First-principles data

According to DFT (r2SCAN), the (211) surface of Tl2ZnO2 (Ibam) has a VBM depth below vacuum of 4.27 eV.
At the DFT (r2SCAN) level, orthorhombic Sr$_3$Zr$_2$O$_5$S$_2$ (Cmc2$_1$) shows a magnetic moment per atom of 0.00 Bohr magnetons per atom.